DFT results

According to DFT (r2SCAN), a-InGaZnO4 with interstitial O (at a site where it rests at charge 0 as a peroxide ion, with O bonded to Ga at 1.99 Å, Zn at 2.06 Å, In at 2.30 Å, and O bonded to Zn at 1.99 Å, Zn at 2.20 Å) (remark: a learned potential made the glass; not checked against measurements, and a related check on crystals missed; one site in one model) has a (0/2−) charge transition level above the VBM of 0.14 eV. According to transition-state theory on HSE06-D3(BJ)//r²SCAN+rVV10, WCl5 adsorbed on SiOCH model surface of methylated a-SiO2 (2.8 Si-CH3/nm², 1.4 OH/nm²) (in-plane cell area 1.45 nm², pressure of the gas 10 Pa) (remark: not checked against measurements; one patch of a glass that a learned potential made; the slab may have a lower form) has a log10 of the equilibrium fractional coverage of the molecular (non-dissociated) precursor state at 250 °C, ignoring its reactions of -4.7. According to PBEsol on HSE06 geometries, a Si dangling bond (backed by two Si and one O) (charge +1; 1.0 Å into the Si from the interface; nearest its centre are Si at 0.0 Å, O at 1.6 Å and Si at 2.3 Å) in a stack of SiO2 on Si(001) under 1.5% biaxial tension (remark: atoms' shifts narrowly missed their lab check; one small model of the interface) has a defect-induced Si 2p BE shift in the initial-state approximation (one atom, 0.0 Å from the defect center) of 1.74 eV, a defect-induced O 1s BE shift in the initial-state approximation (one atom, 1.6 Å from the defect center) of 1.21 eV, a defect-induced initial-state Si 2p binding-energy shift for one atom 2.3 Å from the defect center (lower-valued of 2 site types at that distance) of 0.63 eV, a defect-induced initial-state Si 2p binding-energy shift for one atom 2.3 Å from the defect center (higher-valued of 2 site types at that distance) of 0.77 eV, a defect-induced Si 2p BE shift in the initial-state approximation (one atom, 3.2 Å from the defect center) of 0.62 eV and a defect-induced O 1s BE shift in the initial-state approximation (one atom, 3.3 Å from the defect center) of 0.52 eV. According to hybrid DFT (HSE06), interstitial Ir in monoclinic HfO2 (net magnetization 0 μB (q = +3), 1 μB (q = +2)) (remark: a lower electronic state was found; the host also self-traps holes; such barriers missed their lab check, and real ones can be far lower) has a classical barrier for hole capture at charge state +2 (configuration-coordinate diagram) of 0.00 eV and a Marcus barrier for hole capture in charge state +2 of 0.01 eV. At the optB88-vdW//r²SCAN+rVV10 level, the reaction Ru(C6H6)(chd) → C12H13Ru* + H* (by C-H scission; Ru(C6H6)(chd) = (benzene)(1,3-cyclohexadiene)ruthenium) at a full inhibitor layer of acetic acid (bound by AcOH → C2H3O2* + ½ H2; 7.6 per nm²), less one molecule per cell, on clean Ru(0001) surface (surface cell area 1.57 nm²) (remark: not checked against measurements) shows a transition-state level, with the zero of energy at the separated reactants of 1.98 eV, a ΔE‡ (from the adsorbed state) of 2.64 eV, a ΔE_TS = E_TS(with inhibitor) − E_TS(without inhibitor), best site on each surface of 4.44 eV and a ΔE_rxn (separated reactants → adsorbed products) of 1.53 eV. According to HSE06 on r²SCAN geometries, a recoiling Si atom in Si in Fd-3m (bonded to 4 Si, 144-atom cell at 0 K, kicked along [0.33 0.32 1], 30° from pointing at a bonded neighbour, on a line that passes 1.2 Å from the Si atom 2.0 Å ahead, one trajectory after a recoil of 24.8 eV) (remark: not checked against measurements) has a highest potential energy of any trajectory frame, referenced to the ideal crystal of 22.43 eV. At the r²SCAN+rVV10 level, wurtzite GaN alloyed with Y at 4.17% of the cation sites (cell and ions relaxed to zero stress, single Ga46Y2N48 SQS cell) shows a volume per cation site of 23.09 Å^3, a c/a of 1.623 and a mean u parameter of 0.3776. According to transition-state theory on r²SCAN+rVV10, tetrakis(dimethylamido)hafnium adsorbed on amorphous Si2N2O (1.7 NH2/nm², 3.4 OH/nm², 3.4 NH/nm²) (surface cell area 1.18 nm²) (remark: not checked against measurements; crowded by its periodic images; one patch of a glass that a learned potential made; the adsorbed molecule has a nearly broken bond; the slab has a lower form) has an Arrhenius activation energy for molecular desorption (250 °C) of 1.40 eV, a log10 A (s⁻¹), molecular desorption, 250 °C of 24.4, a log10(k_des/s⁻¹) for molecular desorption at 150 °C of 7.7, a log10(k_des/s⁻¹) for molecular desorption at 250 °C of 10.9 and a log10(k_des/s⁻¹) for molecular desorption at 350 °C of 13.0. According to RPBE//rev-vdW-DF2, the reaction MoO(acac)2* → MoO(acac)* + acac* on Mo(110) (acac: acetylacetonate) (remark: the barrier may be far too high, as the path may not begin at the reactant's lowest pose) has a forward activation barrier from the adsorbed reactant of 0.20 eV. According to r²SCAN+rVV10 on rev-vdW-DF2 geometries, an ordered monolayer of the carboxylic acid C7H6O2 (R-COOH → RCOO* + ½ H2, R = phenyl) on bare Co(0001) (3.81 molecules per nm², 2 per cell) (remark: not checked against measurements; uncertain by about 0.2 μB) has a spin moment of the ferromagnetic slab after coating minus that before of 0.4 μB per molecule. At the HSE06 (partly with r²SCAN force constants) + T-matrix and Boltzmann transport level, Cl substituting for O in beta-Ga2O3 (O position with three nearest neighbors, two of them octahedral Ga, defect charge +1, 1E20 defects/cc, scattering by mobile carriers not included) (remark: the same calculation in r2SCAN missed its lab check on dopants that give free carriers; the defect's scattering is probably a little low) shows a mean phonon relaxation rate due to defect scattering at 1.5 THz of 1.1 ns⁻¹, a mean phonon relaxation rate due to defect scattering at 2 THz of 5.8 ns⁻¹, a mean phonon relaxation rate due to defect scattering at 3 THz of 40 ns⁻¹, a mean phonon relaxation rate due to defect scattering at 4 THz of 62 ns⁻¹ and a mean phonon relaxation rate due to defect scattering at 6 THz of 68 ns⁻¹. According to r²SCAN+rVV10, a free-standing (0001) film of 8 cation layers cut from α (corundum, R-3c) Al2O3 (indexed on a 4.8 × 4.8 × 13.0 Å cell, with 1 × (3 O replaced by 2 N) on each face per 20 Å² cell) (remark: not checked against measurements; it may have no barrier to the lower form; only metastable) has an average net cation charge from Bader analysis in cation layer 7, counted from the termination with the higher vacuum level of 2.47 e and an average net cation charge from Bader analysis in cation layer 8, counted from the termination with the higher vacuum level of 2.44 e.